Compound & Space group & Case & Theory & Remark & Mean phonon-defect scattering rate from the force-constant change alone (4 THz) [ns⁻¹] & Mean phonon-defect scattering rate from the force-constant change alone (6 THz) [ns⁻¹] & Mean phonon-defect scattering rate from the force-constant change alone (8 THz) [ns⁻¹] & Mean phonon-defect scattering rate from the force-constant change alone (12 THz) [ns⁻¹] & Mean phonon-defect scattering rate from the force-constant change alone (16 THz) [ns⁻¹] & Mean phonon-defect scattering rate from the force-constant change alone (24 THz) [ns⁻¹] \\
\hline
carbon (C) & Fd-3m, #227 & substitutional W (W_C), charge state +1, 1 unpaired electron, free-carrier scattering neglected, defect concentration 1 × 10²⁰ cm⁻³ & r2SCAN + T-matrix and Boltzmann transport & this method missed its lab check on dopants that give free carriers; leaves out scattering by the defect's spin or reorientation; rough, as its electronic state depends on the k-points; the force constants are rough & 3.2 & 25 & 170 & 400 & 250 & 130 \\